Computed values

When the band of the Si-O stretch of OH bonded to Ga and Si (mixed with the motion of the slab's own bonds; one mode per cell) at the reacting site after the step O-H* + GaMe3 → O-GaMe2* + CH4 on OH-terminated α-cristobalite SiO2(101) with 4.9 single Si-OH groups per nm² (1.6 nm² supercell) is calculated with r²SCAN+rVV10 (remark: such values missed their lab check in r2SCAN+rVV10; the product may have lower forms), the harmonic vibrational frequency is 861 cm^-1 and the harmonic vibrational frequency upon H-to-D isotopic substitution is 861 cm^-1.
We ran DFT (PBEsol) on the band of the bend of SiH bonded to Ge and two Si (2 modes per cell) at the reacting site before the step SiH2Cl2(g) → SiH2Cl* + Cl* (at two bonded surface atoms (bare Ge and bare Ge)) on otherwise H-terminated Si(110) (1.3 nm² supercell) and found that its intensity-weighted average harmonic wavenumber is 578 cm^-1.